Simulation summary

Q: What does DFT-PBEsol give for the (11-20) facet of rhombohedral PdFeLa2O6 (space group R-3) (t_film = 11.3 Å) (remark: not the ground state)?
A: The electron affinity is 4.87 eV.

Q: What does HISS give for the (11-20) surface of KInSbH (space group R3m) (11.3 Å film)?
A: The electron affinity is 2.49 eV.

Task: estimate the DFT-PBEsol result for the (010) facet of orthorhombic ordered Cd0.5Zn0.5S (space group Pna21) (t_film = 11.9 Å).
Answer: electron affinity 4.10 eV

Task: estimate the DFT (LDA) result for the (110) surface of cotunnite (PbCl2) (space group Pnma) (5.4 Å film).
Answer: electron affinity 3.63 eV

Task: estimate the r2SCAN+D3(BJ) result for the (10-11) surface of SrAs2O6 (space group P63/mcm) (5.9 Å film).
Answer: electron affinity 3.56 eV

Task: estimate the AM05 result for the (010) facet of monoclinic OsK2Cs2O4 (space group C2/m) (t_film = 9.6 Å).
Answer: electron affinity 1.65 eV

Task: estimate the HISS result for the (010) facet of orthorhombic Cd2MgSTe2 (space group Imm2) (t_film = 13.2 Å).
Answer: electron affinity 3.70 eV

Q: What does DFT-HSE06 give for the (100) surface of Ba2CuGe2O7 (space group P-421m) (8.5 Å film)?
A: The electron affinity is 2.64 eV.

Q: What does DFT-r2SCAN give for the (010) facet of monoclinic HgK2Te2 (space group C2/m) (t_film = 3.5 Å)?
A: The electron affinity is 2.46 eV.

Q: What does r2SCAN+rVV10 give for the (001) facet of orthorhombic thallium manganese trichloride (space group Pnma) (t_film = 21.7 Å)?
A: The electron affinity is 3.32 eV.

Task: estimate the DFT-r2SCAN result for a slab model of the (001) surface of Sn2Sr5 (thickness ~8 Å, Pb replacing the outermost Sn atoms).
Answer: electron affinity 2.80 eV

Q: What does DFT-HSE06 give for the (010) facet of monoclinic CoAuS2 (space group P2/c) (t_film = 16.6 Å)?
A: The electron affinity is 4.64 eV.

Q: What does r2SCAN+D4 give for a two-dimensional (2D) nanosheet of rhombohedral BiSbTe3 (space group R3m) (3-layer slab) (remark: doubtful)?
A: The electron affinity is 4.44 eV.

Task: estimate the rVV10 result for a two-dimensional (2D) nanosheet of trigonal boron monoselenide (space group P-3m1) (3-layer slab).
Answer: electron affinity 3.13 eV

Task: estimate the DFT-r2SCAN result for the (100) surface of HgZn4S3Se2 (space group Imm2) (5.9 Å film).
Answer: electron affinity 3.95 eV

Task: estimate the HISS result for the (11-20) facet of rhombohedral Ba4N2HBr (space group R-3m) (t_film = 4.0 Å).
Answer: electron affinity 0.92 eV